PBEsol run on RbK2LaI6 in R3, neutral K vacancy (site 1 of 2), 30-atom cell finished: net spin magnetisation per cell = 0.999 μ_B, maximum site-projected spin moment = 0.142 μ_B
LDA run on rock-salt tin telluride(11-20) surface, 4.4 Å film (remark: doubtful: it includes the strain energy of another functional's geometry) finished: γ_surf = 0.33 J/m^2